DFT results

When the zirconium carbide Zr₆C (P-31m, No. 162) is calculated with HSEsol, the elastic modulus C33 is 204.9 GPa, the elastic modulus C44 is 60.44 GPa, the ν (Hill average) is 0.255, the longitudinal acoustic velocity (polycrystalline average) is 5.560 km s⁻¹, the S-wave velocity of the polycrystalline material is 3.190 km s⁻¹ and the Θ_D (elastic) is 384.1 K.
When SnS₂ (tin disulfide) (P4₂/nmc, No. 137) is calculated with r2SCAN+D3(BJ), the elastic modulus C33 is 24.08 GPa, the elastic modulus C44 is 12.49 GPa and the ν (Hill average) is 0.281.
When MgZn3Se4 (P-4m2) (on the lattice of CdZn3Se4) is calculated with BLYP, the elastic modulus C33 is 64.06 GPa, the elastic modulus C44 is 28.47 GPa, the ν (Hill average) is 0.285, the longitudinal acoustic velocity (polycrystalline average) is 4.110 km s⁻¹, the S-wave velocity of the polycrystalline material is 2.255 km s⁻¹ and the Θ_D (elastic) is 253.0 K.
When the barium gold silicide BaAu₃Si (P4/nmm, No. 129) is calculated with r²SCAN, the elastic modulus C33 is 107.7 GPa, the elastic modulus C44 is 30.70 GPa, the ν (Hill average) is 0.380, the longitudinal acoustic velocity (polycrystalline average) is 3.003 km s⁻¹, the S-wave velocity of the polycrystalline material is 1.321 km s⁻¹ and the Θ_D (elastic) is 156.7 K.